Simulation summary

[DFT (r2SCAN)] FeCo4Ga3 (space group P4/mmm), neutral point defect Co_{Ga} (8-fold site), calculated in a cell of 32 atoms (remark: doubtful): total magnetic moment per cell = 29.86 μ_B
[r²SCAN+rVV10] weberite Na2NiFeF7, point defect Ga_{Ni}, 1 of 4 replaced (remark: not the ground state): total magnetic moment per cell = 25 μ_B, largest local magnetic moment (spin contribution) = 4.047 μ_B
[r²SCAN+D3(BJ)-ATM] ScInS3 (space group Cc), Sb substituting for S (next to 2 In and 1 Sc), 1 in 18: total magnetic moment per cell = 1 μ_B, largest local magnetic moment (spin contribution) = 0.349 μ_B
[hybrid DFT (HSE06)] MgV2O4 (space group I41/amd), Cu substituting for Mg, 1 in 4 (remark: not the ground state): total magnetic moment per cell = 15 μ_B, largest local magnetic moment (spin contribution) = 1.853 μ_B
[r²SCAN+D3(BJ)] CuAs3O8 (space group C2/m), Ge substituting for As (6-fold site), 1 in 12: total magnetic moment per cell = 1.074 μ_B, largest local magnetic moment (spin contribution) = 0.252 μ_B
[DFT (PBEsol)] L12 Pt3In, point defect Fe_{In}, 1 of 8 replaced (remark: doubtful): total magnetic moment per cell = 4.668 μ_B
[DFT (LDA)] Ca5CoO6 (space group C2/m), neutral point defect Ca_{i}, calculated in a cell of 36 atoms: total magnetic moment per cell = 7 μ_B, largest local magnetic moment (spin contribution) = 2.414 μ_B
[hybrid DFT (HSE06)] IrNi2AgO6 (space group R3), Co substituting for Ni (3-fold site), 25% Co (remark: doubtful): total magnetic moment per cell = 5 μ_B, largest local magnetic moment (spin contribution) = 2.515 μ_B
[hybrid DFT (HSE06)] LaNiO2 (space group P4/mmm), point defect Hf_{Ni}, 1 of 8 replaced (remark: doubtful): total magnetic moment per cell = 5.111 μ_B, largest local magnetic moment (spin contribution) = 1.043 μ_B
[HISS] Sr3CaFe4O12 (space group Amm2), neutral Sr vacancy (site 1 of 3), 40-atom cell (remark: doubtful): total magnetic moment per cell = 30 μ_B
[DFT (r2SCAN)] In3Ga4AlN8 (space group P3m1), neutral point defect V_{Ga} (site 4 of 4), calculated in a cell of 48 atoms: total magnetic moment per cell = 2.997 μ_B, largest local magnetic moment (spin contribution) = 0.501 μ_B
[r²SCAN+rVV10] NaTl2BiI6 (space group R3), point defect Te_{I} (site 1 of 2), 1 of 18 replaced: total magnetic moment per cell = 1 μ_B, largest local magnetic moment (spin contribution) = 0.442 μ_B